[DFT (r2SCAN)] bcc Mo Σ19 (116)[1-10] symmetric tilt grain boundary containing Hf, 1 solute atom per 0.61 nm² (remark: this method missed its lab check): segregation energy from a substitutional site in bulk Mo (negative if bound) (most stable site) = -1.11 eV